Computed values

PBE+D3(BJ) run on Cs4SnPbCl12 (P4/mmm) (remark: doubtful: it includes the strain energy of another functional's geometry) finished: mixing energy relative to Cs2PbCl6 and Cs2SnCl6 in the Fm-3m structure = -0.027 meV/atom